DFT results

trimethylsilylated α-cristobalite SiO$_2$(101) (2.4 OSiMe3/nm², 2.4 OH/nm²), F atom (in a molecule with no bond to the surface; bonded to Cl) of intact adsorbed ClF3, adsorbate coverage of 0.61 per nm² by r2SCAN+rVV10 (remark: one of several forms of this termination; at best metastable, as a reacted form is lower) => bond length F-Cl 1.63 Å, height above the adsorbate-free surface's top heavy atom 0.2 Å